Calculated properties

Formula	Space group	expt.	Functional	Bulk modulus [GPa]
Pb2Ni3O8	C2/m	-	r2SCAN+U	62
Co3Fe4	I4/mmm	-	r2SCAN meta-GGA	198
Ta8W	I4/mmm	-	r2SCAN meta-GGA	213
Pd3S2	R32	-	r2SCAN meta-GGA	113
Cs3SbTe3W	Pnma	-	r2SCAN+rVV10	13
N2TaTi	P4/mmm	-	r2SCAN meta-GGA	328
Ca6RuBi2	P21/c	-	r2SCAN meta-GGA	25
C5Nb2Ta4	R-3m	-	r2SCAN meta-GGA	305
B2MoO6Sc	R-3	-	r2SCAN+U	184
CeO6PbTe	P212121	-	DFT (PBEsol)	116
BaS4Sn3	Pm	-	r2SCAN+rVV10	39
NbIn7S2	P-3m1	-	r2SCAN meta-GGA	42
O6Os2Rb	Fd-3m	-	DFT (PBEsol)	140
Fe2O4Pb	Pnma	-	r2SCAN+U	169
GaZn	I41md	-	r2SCAN meta-GGA	72
SnBi2Sb2	R-3m	-	r2SCAN+rVV10	57
Ca3PbTe4	Pmmm	-	r2SCAN+rVV10	42
RhIrP	F-43m	-	r2SCAN meta-GGA	275
gamma-NaAsSe2	Pc	-	r2SCAN+rVV10	21
Be2Ge5N8	Pmn21	-	r2SCAN meta-GGA	176
BiCs4Sb3	P-1	-	r2SCAN meta-GGA	12
AlCa2GaO5	Ima2	-	r2SCAN meta-GGA	148
kagome-staircase Ni3O8V2	-	bulk modulus 139 GPa (kagome staircase, orthorhombic, 298 K, third-order Birch-Murnaghan fit, hydrostatic data up to 7.6 GPa, synchrotron powder XRD)	r2SCAN+U	142
K2MnV2O7	P-421m	-	r2SCAN+rVV10	42
ZrAu3	Pmmn	-	r2SCAN+rVV10	168
B2C2Ti3	R-3m	-	DFT (PBEsol)	262
H3Li2Pd2	P4/mmm	-	DFT (PBEsol)	104
SiTc2V	P4/mmm	-	DFT (PBEsol)	277
PbYBi3Si3O13	P63	-	r2SCAN meta-GGA	82
BrIn5S5	Pmn21	-	r2SCAN+rVV10	42
AuHfPt2Sb4YZr	I212121	-	r2SCAN meta-GGA	116
Ba2Nb10O32Ta5	R3	-	r2SCAN meta-GGA	139